DFT results

Q: What does rev-vdW-DF2 on r2SCAN+rVV10 geometries give for the reaction Al-N + H2 → Al-H + H-N of one molecule with one Al-N bond in vitreous Al3O3N (r(Al–N) = 1.93 Å, one bond chosen for a low product energy, attacked AlO_2N_2, leaving NAl_4, angles to the bond 100°, 107°, 107°) (remark: barely checked against measurements; a learned potential made the glass; other bonds change too; probably about 0.2 eV too low, to judge by coupled cluster on molecules; the search is unsure in glasses with a metal)?
A: The ETS (vs. free gas + empty glass) is 2.50 eV and the barrier height from the molecule's lowest-energy configuration adjacent to the bond is 1.21 eV.

Q: What does PBEsol ΔSCF on r2SCAN+rVV10 geometries give for an F atom (bonded to Mo, and to Mg of the surface; one of 4 alike) of intact adsorbed MoF6 on pristine MgO(100) (adsorbed at an areal density of 0.71/nm²) (remark: not checked against measurements; a bond of the surface opens; less sure, as electrons probably drifted into a level that the hole pulls down)?
A: The F 1s binding energy shift relative to F bonded to Mo in gas-phase MoF6 is -3.23 eV.

Q: What does r2SCAN on r2SCAN+rVV10 geometries give for a surface F atom (bonded to Hf; 1.7 Å below the adsorbate-free surface's top heavy atom) beside intact adsorbed AsH3 on am-HfO2 with a surface F concentration of 6.7 at./nm² (adsorbed at an areal density of 0.84/nm²) (remark: one small patch, and a learned potential made the glass; the surface is metastable, as it has a lower form; a bond of the surface opens)?
A: The ground-state QTAIM charge of F is -0.75 e and the final-state Bader charge of F, including the core-hole charge is 0.01 e.

Q: What does HSE06 hybrid DFT give for (V_N + F) near the interface of polar-oriented GaN with overlying Si3N4 (N-face GaN(000-1)/Si3N4, interface no. 2, 6.0 Å on the GaN side) (remark: one site in one model; not checked against measurements)?
A: The defect passivation energy with a reservoir of F2 molecules and a mid-gap Fermi level in GaN (negative for an exothermic reaction) is -4.11 eV and the passivation energy using HF, liberating 1/2 H2, negative when exothermic, with EF at gap centre of GaN is -1.20 eV.

Q: What does r2SCAN meta-GGA give for Be interstitial in a-Ni50Ta50 (relaxation started from the biggest holes in the network, averaged over sites) (remark: a learned potential made the glass)?
A: The magnetic moment of Be at its equilibrium site is 0 μB and the nearest-neighbor distance of Be in the relaxed structure is 2.10 Å.

Q: What does B2GP-PLYP-D3(BJ)//ωB97X-D3(BJ) give for the gas-phase dissociative ionization e⁻ + Mg(NMe2) → Mg + NMe2⁺ (rearranged) + 2 e⁻ (remark: not checked against measurements)?
A: The reaction threshold energy from thermochemistry at 0 K is 7.04 eV.

Q: What does r2SCAN meta-GGA give for a La atom occupying a Nb lattice site (LaNb) in N3Nb4 (#139) (most stable of the symmetry-inequivalent sites, chemical-potential limits from the pure elements or the onset of spontaneous vacancies, other compounds neglected) (remark: not checked against measurements)?
A: The solution energy of La under Nb-rich conditions, relative to bulk La is 1.66 eV and the solution energy of La under N-rich conditions, relative to bulk La is 0.03 eV.

Task: estimate the B3LYP-D4/C-PCM with no outer waters result for [Sn(NH3)(OH)(H2O)2]⁺ in aqueous solution (distorted seesaw, singlet).
Answer: tin–nitrogen bond distance for the ammine ligand 2.309 Å, Sn–O distance to the hydroxido ligand 2.079 Å and Sn–O distance to the aqua ligand 2.558 Å